Computed values

With PBEsol on rescaled r2SCAN geometries, we obtain for P at an interstitial site in hexagonal tantalum nitride (TaN) (P-62m) (P pushes one N aside and takes its lattice position, P2 atmosphere at 1 bar, barring compound formation) (remark: not checked against measurements; the small cell strains the interstitial, raising its energy) a log10 of the solubility in P atoms per host atom (100 °C) of -53.5, a log10 of the solubility in P atoms per host atom (400 °C) of -31.8 and a log10 of the solubility in P atoms per host atom (800 °C) of -21.7. With DFT (r2SCAN), we obtain for P at an interstitial site in tetragonal molybdenum disilicide (MoSi2) (I4/mmm) (at 1 bar P2, assuming no compound formation) (remark: not checked against measurements) a log10 of the solubility in P atoms per host atom (100 °C) of -69.4, a log10 of the solubility in P atoms per host atom (400 °C) of -40.4 and a log10 of the solubility in P atoms per host atom (800 °C) of -27.0. With r2SCAN+rVV10 on rescaled r2SCAN geometries, we obtain for vacancy-trapped phosphorus in cubic tantalum (Ta) (Im-3m) (exposed to P2 gas at 1 bar, equilibrium vacancy population, compound formation suppressed) (remark: not checked against measurements; beyond the dilute limit, so only a formal value) a log10 of the solubility in P atoms per host atom (100 °C) of 19.6, a log10 of the solubility in P atoms per host atom (400 °C) of 9.2 and a log10 of the solubility in P atoms per host atom (800 °C) of 4.5. Calculations on vacancy-trapped phosphorus in cubic palladium (Pd) (Fm-3m) (exposed to P2 gas at 1 bar, equilibrium vacancy population, compound formation suppressed) with r2SCAN+rVV10 on rescaled r2SCAN geometries (remark: not checked against measurements; run without spin, though r2SCAN would give the crystal moments; beyond the dilute limit, so only a formal value) yield a log10 of the solubility in P atoms per host atom (100 °C) of 25.3, a log10 of the solubility in P atoms per host atom (400 °C) of 12.7 and a log10 of the solubility in P atoms per host atom (800 °C) of 6.9.